We ran ωB97X-D3(BJ) on gaseous Ru(C4H6)(CO)⁺ (doublet, cation of: (butadiene)(carbonyl)ruthenium) and found that its length of the shortest bond between central Ru and ligand C is 1.970 Å, its longest Ru–C distance from the central atom to a ligand is 2.258 Å and its C-Ru-C4H6 angle is 132 degrees.
When gaseous Ru(C2H4)(CO)2⁺ (doublet, cation of: dicarbonyl(ethylene)ruthenium) is calculated with ωB97X-D3(BJ), the length of the shortest bond between central Ru and ligand C is 1.844 Å, the longest Ru–C distance from the central atom to a ligand is 2.283 Å, the angle C-Ru-C is 89 degrees, the smallest C-Ru-C2H4 angle is 94 degrees and the largest C-Ru-C2H4 angle is 177 degrees.
When gaseous Ru(C6H6)(chd)⁻ (doublet, anion of: (benzene)(1,3-cyclohexadiene)ruthenium) is calculated with ωB97X-D3(BJ) (remark: more diffuse functions might bind the anion more; the ion is at best metastable), the length of the shortest bond between central Ru and ligand C is 2.093 Å, the longest Ru–C distance from the central atom to a ligand is 2.615 Å and the C6H6-Ru-chd angle is 176 degrees.
We ran ωB97X-D3(BJ) on gaseous RuCpMe⁻ (doublet, anion of: (cyclopentadienyl)(methyl)ruthenium) (remark: a ground state's spin is unsure) and found that its length of the shortest bond between central Ru and ligand C is 2.121 Å, its longest Ru–C distance from the central atom to a ligand is 2.320 Å and its C–Ru–Cp(centroid) is 141 degrees.
We ran ωB97X-D3(BJ) on gaseous RuCpCl(CO)2⁻ (doublet, anion of: dicarbonylchloro(cyclopentadienyl)ruthenium) and found that its length of the shortest bond between central Ru and ligand C is 1.851 Å, its longest Ru–C distance from the central atom to a ligand is 2.399 Å, its Ru–Cl distance is 2.736 Å, its angle C-Ru-C is 90 degrees, its carbon–ruthenium–chlorine angle is 91 degrees and its C–Ru–Cp(centroid) is 132 degrees.
We ran ωB97X-D3(BJ) on gaseous Ru(C2H4)(CO)3 (name: tricarbonyl(ethylene)ruthenium) and found that its length of the shortest bond between central Ru and ligand C is 1.883 Å, its longest Ru–C distance from the central atom to a ligand is 2.215 Å, its smallest carbon–ruthenium–carbon angle is 89 degrees, its max. bond angle C-Ru-C is 124 degrees, its smallest C-Ru-C2H4 angle is 101 degrees and its largest C-Ru-C2H4 angle is 158 degrees.
We ran ωB97X-D3(BJ) on gaseous Ru(allyl)Cl(CO) (name: (allyl)(carbonyl)chlororuthenium) and found that its length of the shortest bond between central Ru and ligand C is 1.788 Å, its longest Ru–C distance from the central atom to a ligand is 2.138 Å, its Ru–Cl distance is 2.257 Å, its carbon–ruthenium–chlorine angle is 104 degrees, its C-Ru-allyl angle is 95 degrees and its Cl-Ru-allyl angle is 160 degrees.
We ran ωB97X-D3(BJ) on gaseous RuCp(SiH3)(CO)⁻ (doublet, rearranged, anion of: carbonyl(cyclopentadienyl)(silyl)ruthenium) and found that its minimum interatomic separation between Ru and C is 1.820 Å and its Ru–Si distance is 2.336 Å.
When gaseous Ru(CO)4(NMe3)⁺ (doublet, cation of: tetracarbonyl(trimethylamine)ruthenium) is calculated with ωB97X-D3(BJ), the length of the shortest bond between central Ru and ligand C is 1.934 Å, the longest Ru–C distance from the central atom to a ligand is 1.986 Å, the Ru–N distance is 2.197 Å, the smallest carbon–ruthenium–carbon angle is 88 degrees, the max. bond angle C-Ru-C is 167 degrees and the minimum bond angle θ(C–Ru–N) is 91 degrees.
We ran ωB97X-D3(BJ) on gaseous Ru(allyl)Br (name: (allyl)bromoruthenium) and found that its length of the shortest bond between central Ru and ligand C is 2.096 Å, its longest Ru–C distance from the central atom to a ligand is 2.104 Å, its Ru–Br distance is 2.413 Å and its Br-Ru-allyl angle is 170 degrees.
When gaseous RuCpCl(CO)2 is calculated with PBE0-D3(BJ), the shortest Ru-C bond in the coordination sphere of the central atom is 1.871 Å, the longest center-to-ligand Ru-C distance is 2.262 Å, the distance from the central Ru to the ligand Cl atom is 2.374 Å, the intrinsic atomic orbital charge on the central Ru is 0.69 e and the Q_Bader of the central Ru is 0.88 e.
We ran ωB97X-D3(BJ) on gaseous Ru(CO)3(NMe3) (name: tricarbonyl(trimethylamine)ruthenium) and found that its length of the shortest bond between central Ru and ligand C is 1.861 Å, its longest Ru–C distance from the central atom to a ligand is 1.899 Å, its Ru–N distance is 2.213 Å, its smallest carbon–ruthenium–carbon angle is 90 degrees, its max. bond angle C-Ru-C is 136 degrees and its minimum bond angle θ(C–Ru–N) is 94 degrees.
We ran ωB97X-D3(BJ) on gaseous Ru(CO)4(N2) (name: tetracarbonyl(dinitrogen)ruthenium) and found that its length of the shortest bond between central Ru and ligand C is 1.881 Å, its longest Ru–C distance from the central atom to a ligand is 1.953 Å, its center–ligand internuclear distance R(Ru–N) is 2.073 Å, its smallest carbon–ruthenium–carbon angle is 90 degrees, its max. bond angle C-Ru-C is 120 degrees and its minimum bond angle θ(C–Ru–N) is 90 degrees.
When gaseous Ru(CO)4(OH2)⁺ (doublet, cation of: aquatetracarbonylruthenium) is calculated with ωB97X-D3(BJ), the length of the shortest bond between central Ru and ligand C is 1.897 Å, the longest Ru–C distance from the central atom to a ligand is 1.988 Å, the center–ligand internuclear distance R(Ru–O) is 2.216 Å, the smallest carbon–ruthenium–carbon angle is 89 degrees, the max. bond angle C-Ru-C is 170 degrees and the minimum bond angle θ(C–Ru–O) is 88 degrees.
When gaseous Ru(C4H6) (name: (butadiene)ruthenium) is calculated with ωB97X-D3(BJ), the length of the shortest bond between central Ru and ligand C is 2.041 Å and the longest Ru–C distance from the central atom to a ligand is 2.059 Å.